DFT results

## (010)-oriented BiTl5Se4 surface (No. 12), 8.6 Å thin film
DFT-HSE06 results
theoretical VBM–CBM gap: 1.6 eV

## Cs3AgF4 (Immm), neutral Cs vacancy (6-fold site), 32-atom cell, from the pure elements
DFT-r2SCAN results
E_form: 4.0 eV

## In2KCsI4 (No. 10), neutral In vacancy (site 1 of 2), calculated in a cell of 32 atoms
DFT-PBEsol results
total spin magnetic moment of the cell: 0.965 μB
max. atomic spin moment m_s: 0.077 μB

## SnBe2SiSbAs3 (No. 1)
DFT-PBEsol results
bulk modulus K: 68 GPa